Calculated properties

According to r2SCAN+rVV10, Lu4FeCd3 in P4/mmm has a DOS within ~0.2 eV of E_F of 0.498 states/eV per atom. According to r2SCAN+D3(BJ), CsAgC2 in P4_2/mmc has a calculated bandgap energy of 2.6 eV. According to DFT-r2SCAN, Al5PAs4 in R-3m (+3.6% uniaxial strain along [0001], other dimensions held) has a mean NN distance of 2.621 Å, a shortest As–neighbor distance in the first coordination shell of 2.637 Å and a largest As–ligand distance in the first coordination shell of 2.682 Å. According to PET-OMAD-S (machine-learned potential), Pt5Pd2Zn in I4/mmm (+1.2% biaxial strain in the (100) plane) has a cell volume per atom of 15 Å^3/atom. At the DFT-HSE06 level, PdNiGe2 in P4mm (on the lattice of PdNiSi2) shows a calculated bandgap energy of 0.0 eV. According to DFT-r2SCAN, Ru2Co3Rh in Pmm2 has a crystal density of 10.60 g cm⁻³, a mean NN distance of 2.553 Å, a unit cell dimension a of 2.662 Å, a cell length b of 3.620 Å, a lattice constant c of 7.837 Å and an average Ru-site bond length (12 nearest neighbors) of 2.621 Å. At the PBEsol+D3 level, BeSe2 in Pnnm (at 2 GPa) shows a cell volume per atom of 16 Å^3/atom. At the AM05 level, InGa3N3Sb in Cm (-2.4% biaxial strain in the (001) plane) shows a calculated bandgap energy of 0.0 eV. According to PET-OMat-S (machine-learned potential), Hf4Mn in Ibam has a Voigt–Reuss–Hill shear modulus of 20.14 GPa, a VRH Young's modulus of 56.05 GPa, a Poisson's ratio ν_H in the Hill approximation of 0.391, a longitudinal sound velocity v_l (polycrystalline) of 3.013 km s⁻¹, a S-wave velocity of the polycrystalline material of 1.273 km s⁻¹ and a Debye characteristic temperature from elastic data of 156.5 K. According to DFT-PBEsol, SrPdBr6 in R-3 has a hole effective mass (harmonic mean over directions) of 3.467 m_e, a Voigt–Reuss–Hill shear modulus of 7.88 GPa, a VRH Young's modulus of 21.54 GPa, a C11 of 38.90 GPa and a C12 of 20.09 GPa. At the PBEsol+DMFT level, La2RhPt3Ge4 in P-4m2 shows a largest long-lived d-shell local moment in the paramagnetic state of 0.162 Bohr magnetons, a max. d-shell μ_inst of 1.200 Bohr magnetons and a quasi-particle mass in units of the bare band mass of 1.064. At the HSE06+D3 level, AlSCl in R3m shows a calculated bandgap energy of 4.9 eV. According to rVV10, C6H10O3 in P3_2 (at 4 GPa) has a min. optical phonon freq. at Γ (imag. as negative) of 47.26 cm-1. At the PET-MAD-S 1.6 (machine-learned potential) level, Rb2AlF6 in P-3m1 (at 15 GPa) shows a cell volume per atom of 12 Å^3/atom. According to WC, SrVS3 in Pm-3m (on the lattice of SrSiS3) has a total magnetic moment per atom of 0.0 Bohr magnetons per atom. At the DFT-r2SCAN level, B8 aluminum monophosphide (-0.75% biaxial strain in the (11-20) plane) shows a unit cell dimension a of 3.578 Å, a lattice constant c of 5.674 Å, a crystal density of 3.040 g cm⁻³, a mean NN distance of 2.503 Å, a shortest P–neighbor distance in the first coordination shell of 2.503 Å and a largest P–ligand distance in the first coordination shell of 2.516 Å. As measured, unstrained AlP (F-43m) has a density of 2.42 g/cm³. At the DFT-r2SCAN level, Pt7Ge2Si2 in P3m1 shows a DOS within ~0.4 eV of E_F of 0.338 states/eV per atom. According to PET-OMat-S (machine-learned potential), Ti2TaAl3 in Cmmm has a compression modulus of 126 GPa. At the RPA@PBEsol level, Co2AgCu in P4mm (remark: doubtful: it includes the strain energy of another functional's geometry) shows a formation energy per atom of 0.2 eV atom⁻¹. At the GAM level, In6GaAs7 in R3 shows a calculated bandgap energy of 0.0 eV. At the PBEsol0 level, GeTe2 in P41212 shows a calculated min. direct gap of 2.362 eV. At the DFT-r2SCAN level, In2AlN3 in P3m1 (+0.5% uniaxial strain along [0001]) shows a hole effective mass (harmonic mean over directions) of 0.350 m_e. According to DFT-PBEsol, Y6CuAuAl4 in I4/mmm (on the lattice of Sc6CuAuAl4) has a C33 of 156.1 GPa, a C44 of 90.66 GPa, a Poisson's ratio ν_H in the Hill approximation of 0.352, a longitudinal sound velocity v_l (polycrystalline) of 5.474 km s⁻¹, a S-wave velocity of the polycrystalline material of 2.617 km s⁻¹ and a Debye characteristic temperature from elastic data of 331.2 K. At the PBE+U level, KYNi6O8 in R-3 shows a unit cell dimension a of 8.147 Å and a lattice constant c of 9.838 Å. According to DFT-r2SCAN, Ir21B6Sn2 in Fm-3m (at 5 GPa) has a DOS within ~0.4 eV of E_F of 0.618 states/eV per atom. According to DFT-HSE06, BaMgAl3 in I-4m2 (remark: without LO-TO splitting) has a maximum zone-center phonon frequency (no LO-TO splitting) of 316 cm-1. At the DFT-PBEsol level, HfZrW2C4 in P2/m shows a compression modulus of 317 GPa. At the MACE-MPA-0 (machine-learned potential) level, Li7Nb12O24 in P-1 shows a Voigt–Reuss–Hill shear modulus of 72.13 GPa, a VRH Young's modulus of 186.5 GPa, a Poisson's ratio ν_H in the Hill approximation of 0.293, a longitudinal sound velocity v_l (polycrystalline) of 6.899 km s⁻¹, a S-wave velocity of the polycrystalline material of 3.735 km s⁻¹ and a Debye characteristic temperature from elastic data of 548.8 K. At the DFT-r2SCAN level, lacunar spinel Ti4GaS8 shows a calculated bandgap energy of 0.0 eV. According to DFT-r2SCAN, Ru5Ge in Cmmm (+1.5% shear strain between [001] and [100]) has a DOS within ~0.2 eV of E_F of 1.037 states/eV per atom, a strain energy E_s of 1.922 meV/atom and a shear component of the stress tensor of 2.948 GPa. According to SCAN, Mg2PbZnSe4 in Pm has a formation energy per atom of -0.9 eV atom⁻¹. At the DFT-PBEsol level, SrCuAsF in P4/nmm shows a min. optical phonon freq. at Γ (imag. as negative) of 56.89 cm-1.